Computed values

Calculations on an ordered monolayer of the thiol C6H6S (R-SH → RS* + ½ H2, R = phenyl) on bare Al(111) with rev-vdW-DF2 (remark: this kind of calculation missed its lab check) yield a grafting density σ with minimum energy per molecule (σ = 3.63, 4.15 or 4.84) of 3.63 molecules/nm². Calculations on an ordered monolayer of the carboxylic acid C12H22O2 (R-COOH → RCOO* + ½ H2, R = undec-10-enyl) on clean Mo(110) with optB88-vdW on rev-vdW-DF2 geometries (remark: this kind of calculation missed its lab check; at one density or more, a carboxylate has bent over, and binds through its carbon too) yield a grafting density σ with minimum energy per molecule (σ = 3.58, 4.09 or 4.77) of 3.58 molecules/nm².